CsCl-type IrAl, uniaxial strain ε = +1.5% along [001]
functional: DFT (r2SCAN)
remark: doubtful: the average over energy may be far from the value at the Fermi level itself, and can even change the other way
electronic DOS in a window of about ±0.2 eV centered on the Fermi energy: 0.310 states/eV per atom

A15 V3Au (Pm-3n), +1% uniaxial strain along [001]
functional: DFT (r2SCAN)
electronic DOS in a window of about ±0.2 eV centered on the Fermi energy: 1.601 states/eV per atom
strain energy Es: 1.384 meV per atom
axial stress under uniaxial loading (tensile positive): 3.279 GPa

Cu5AgNi2 (#139)
functional: LDA (VWN)
electronic DOS in a window of about ±0.2 eV centered on the Fermi energy: 0.578 states/eV per atom

NiCuSn (Imma), at 4.5 GPa
functional: HISS
electronic DOS in a window of about ±0.2 eV centered on the Fermi energy: 0.282 states/eV per atom